Computed values

Q: What does r²SCAN+rVV10 give for the etch step (*Si)2(*SiI)SiI + HF(g) → (*Si)2(*SiI)SiF + HI(g) (HF replacing I) on Si(100)-(2×1), with one I on each dimer atom (1.18 nm² cell) (remark: includes the strain of a crowded layer; its k-points omit Γ, so the gap may be too wide)?
A: The lowest unoccupied energy level of the slab relative to vacuum after the reaction step and removal of any gaseous product is -4.20 eV.